According to Stillinger-Weber (force field), Cd3ZnS2Te2 [P3m1] has an arithmetic mean of the Voigt and Reuss shear moduli of 27.50 GPa, a VRH-averaged elastic modulus E of 70.47 GPa, an elastic stiffness coefficient c11 of 88.00 GPa, an elastic stiffness coefficient c12 of 34.52 GPa, an elastic stiffness coefficient c13 of 34.54 GPa and an elastic stiffness coefficient c33 of 100.5 GPa.